Computed values

GeCrTe3 (space group No. 148), ultrathin sheet, 2 layers by PBE+D3(BJ) => electron affinity χ 4.62 eV
AlN, (11-20) film, about 8 Å thick, with In for the outermost Al by revTPSS => electron affinity χ 3.92 eV
ZrNBr (space group Pmmn), sheet, 2 layers by PBE+D2 => electron affinity χ 4.57 eV
alpha-GeTe (space group R3m), (11-20) surface, 12.5 Å film by optB88-vdW => electron affinity χ 4.03 eV; vs experiment: GeTe (R3m): electron affinity 4.2 eV (2e+20 carriers per cm³, from Al-Al2O3-GeTe junction, tunnelling)
ferroelectric lithium niobate (space group No. 161), (11-20) slab, 5.2 Å film by HSE06@PBE => electron affinity χ 2.07 eV; vs experiment: LiNbO3 (R3c): electron affinity 1.5 eV
chalcopyrite CuGaSe2 (space group I-42d), (110) surface, 5.9 Å film by r²SCAN => electron affinity χ 4.61 eV; vs experiment: CuGaSe2 (I-42d): electron affinity 4 eV
WMoSe4 (space group No. 12), ultrathin sheet, 2 layers by PBE+D3(BJ) => electron affinity χ 3.84 eV
SnGeS2Se2 (space group No. 6), ultrathin sheet, 2 layers by PBE+D3(BJ) (remark: doubtful) => electron affinity χ 5.94 eV